Formula  Symmetry  Functional  Result  observed
Ni3Mg2B  #166  PBEsol  density 5.704 g/cc; mean NN distance 2.309 angstrom; lattice parameter along the a axis 4.824 angstrom; unit-cell edge length c 10.21 angstrom; average nearest-neighbor distance at the 6-coordinate B site 2.198 angstrom  -
potassium metatantalate  #221  PET-OMAD-S (machine-learned potential)  B_0 193 GPa  bulk modulus 230 GPa